CaSn2F9 (space group #1) by DFT-r2SCAN → volumetric mass density 3.67 g/cc, cohesive energy Ec 4.45 eV atom⁻¹
Sc8ThN9 (space group #139) by DFT-PBEsol → volumetric mass density 5.53 g/cc, formation energy ΔEcp relative to the most competing phases 74 meV per atom, density of states at the Fermi level 0.11 per eV per atom
S4O11 (space group #1) by DFT-r2SCAN → volumetric mass density 2.30 g/cc, formation energy ΔEcp relative to the most competing phases 30 meV per atom, cohesive energy Ec 3.94 eV atom⁻¹
Y3ZnPO3F2 (space group R-3m) by DFT-r2SCAN → volumetric mass density 5.17 g/cc, formation energy ΔEcp relative to the most competing phases 2 meV per atom, cohesive energy Ec 6.11 eV atom⁻¹
WMo2Ni3Pd3 (space group #57) by DFT-r2SCAN → volumetric mass density 11.89 g/cc, formation energy ΔEcp relative to the most competing phases 51 meV per atom, cohesive energy Ec 5.07 eV atom⁻¹, density of states at the Fermi level 0.50 per eV per atom
KGdOF2 (space group Pnma) by DFT-r2SCAN → volumetric mass density 4.84 g/cc, formation energy ΔEcp relative to the most competing phases 169 meV per atom, cohesive energy Ec 5.36 eV atom⁻¹
Cd15Zn16InPTe31 (space group Cm) by HSEsol → volumetric mass density 5.80 g/cc
Mg3Si2O5(OH)4 (space group #157) by DFT-r2SCAN → volumetric mass density 2.59 g/cc, formation energy ΔEcp relative to the most competing phases -9 meV per atom, cohesive energy Ec 5.16 eV atom⁻¹; vs measured: density 2.55 g/cm³ (lizardite)
Hg2SnSiAs4 (space group #82) by r2SCAN+rVV10 → volumetric mass density 6.80 g/cc, formation energy ΔEcp relative to the most competing phases 31 meV per atom, cohesive energy Ec 2.79 eV atom⁻¹, density of states at the Fermi level 0.00 per eV per atom
AlReO4 (space group #14) by DFT-r2SCAN → volumetric mass density 7.93 g/cc, formation energy ΔEcp relative to the most competing phases 7 meV per atom, cohesive energy Ec 6.12 eV atom⁻¹, density of states at the Fermi level 0.09 per eV per atom
Ir16Al16H (space group #139), ISPIN = 1 by DFT-r2SCAN → volumetric mass density 13.42 g/cc, cohesive energy Ec 6.23 eV atom⁻¹, density of states at the Fermi level 0.323 per eV per atom
RbK2PrV2O8 (space group #12) by DFT-r2SCAN → volumetric mass density 3.60 g/cc
CuIn5S8 (space group F-43m) by r2SCAN+rVV10 → volumetric mass density 4.87 g/cc, formation energy ΔEcp relative to the most competing phases -15 meV per atom, cohesive energy Ec 3.73 eV atom⁻¹; vs measured: Cu0.5In2.5S4 (alloy, spinel, Fd-3m): density 4.85 g/cm³ (X-ray density)
Hf2Zr4Ru7Ag2 (space group #139) by DFT-r2SCAN → volumetric mass density 10.72 g/cc, cohesive energy Ec 6.21 eV atom⁻¹, density of states at the Fermi level 0.262 per eV per atom
CdIn4Sb4Se (space group #160) by r2SCAN+rVV10 → volumetric mass density 5.64 g/cc, formation energy ΔEcp relative to the most competing phases 18 meV per atom, cohesive energy Ec 2.87 eV atom⁻¹
CsNb14V9Mo2Cr12Si6Te2 (space group P-6m2) by DFT-r2SCAN → volumetric mass density 7.11 g/cc, cohesive energy Ec 4.97 eV atom⁻¹, density of states at the Fermi level 0.531 per eV per atom
KNi4As2 (space group #166) by DFT-r2SCAN → volumetric mass density 6.11 g/cc, formation energy ΔEcp relative to the most competing phases 27 meV per atom, cohesive energy Ec 3.91 eV atom⁻¹, density of states at the Fermi level 0.87 per eV per atom
Pt2Sn2GeTe2 (space group #216) by r2SCAN+rVV10 → volumetric mass density 8.63 g/cc, formation energy ΔEcp relative to the most competing phases 273 meV per atom, cohesive energy Ec 4.26 eV atom⁻¹, density of states at the Fermi level 0.54 per eV per atom
CaHgO2 (space group #166) by DFT-r2SCAN → volumetric mass density 6.56 g/cc, formation energy ΔEcp relative to the most competing phases -110 meV per atom, cohesive energy Ec 3.98 eV atom⁻¹
BiScO4 (space group #88) by DFT-r2SCAN → volumetric mass density 5.40 g/cc, cohesive energy Ec 4.97 eV atom⁻¹
Cs3Rb3Sr4Nb2O12 (space group #12) by r2SCAN+rVV10 → volumetric mass density 5.37 g/cc, formation energy ΔEcp relative to the most competing phases 54 meV per atom, cohesive energy Ec 5.08 eV atom⁻¹
Ag18AuHg3In6 (space group #12) by DFT-r2SCAN → volumetric mass density 10.80 g/cc, formation energy ΔEcp relative to the most competing phases 30 meV per atom, cohesive energy Ec 2.57 eV atom⁻¹, density of states at the Fermi level 0.31 per eV per atom
PtTe (space group #166) by DFT-r2SCAN → volumetric mass density 11.34 g/cc, formation energy ΔEcp relative to the most competing phases -12 meV per atom, cohesive energy Ec 4.36 eV atom⁻¹, density of states at the Fermi level 0.45 per eV per atom
LaVO3 (space group Pnma) by DFT-r2SCAN → volumetric mass density 6.56 g/cc, formation energy ΔEcp relative to the most competing phases -53 meV per atom, cohesive energy Ec 6.71 eV atom⁻¹
Te20O41 (space group #1) by DFT-r2SCAN → volumetric mass density 5.48 g/cc, formation energy ΔEcp relative to the most competing phases 39 meV per atom, cohesive energy Ec 3.67 eV atom⁻¹
rock-salt ThN, ISPIN = 1 by DFT-r2SCAN → volumetric mass density 11.83 g/cc, cohesive energy Ec 7.09 eV atom⁻¹, density of states at the Fermi level 0.51 per eV per atom; vs measured: ThN (Fm-3m): density 11.9 g/cm³, cohesive energy 1426 kJ/mol (heats of formation)
Be7Al2P2S4Cl6 (space group #21) by r2SCAN+rVV10 → volumetric mass density 2.29 g/cc, formation energy ΔEcp relative to the most competing phases 87 meV per atom, cohesive energy Ec 4.21 eV atom⁻¹
Sr-åkermanite (Sr2MgSi2O7) by r2SCAN+rVV10 → volumetric mass density 3.72 g/cc, formation energy ΔEcp relative to the most competing phases -8 meV per atom, cohesive energy Ec 6.23 eV atom⁻¹
NiPtP4 (space group #14) by DFT-r2SCAN → volumetric mass density 7.15 g/cc, formation energy ΔEcp relative to the most competing phases 29 meV per atom, cohesive energy Ec 4.57 eV atom⁻¹
CsTlCuVTe4 (space group #9) by r2SCAN+rVV10 → volumetric mass density 5.95 g/cc, cohesive energy Ec 3.29 eV atom⁻¹
TeSe4 (space group #9) by r2SCAN+rVV10 → volumetric mass density 4.56 g/cc, formation energy ΔEcp relative to the most competing phases 116 meV per atom, cohesive energy Ec 2.54 eV atom⁻¹
CuMg2AlTe4 (space group #121) by r2SCAN+rVV10 → volumetric mass density 4.48 g/cc, formation energy ΔEcp relative to the most competing phases 26 meV per atom, cohesive energy Ec 3.38 eV atom⁻¹